Computed values

* cubic indium sesquioxide, In-site Ir, charge +2, spin 1, on the In site with 6 O at a mean 2.18 Å, about Ci symmetry, nucleus: In with 6 O at 2.10 to 2.37 Å, 3.37 Å from the atom with the most spin, mean of 2 alike: DD-PBE0 on HSE06 geometries (remark: the isotropic part lacks core polarization) indium-115 isotropic HFC constant 40.0 MHz, axial hyperfine parameter b for indium-115 (with A∥ = a + 2b) 4.09 MHz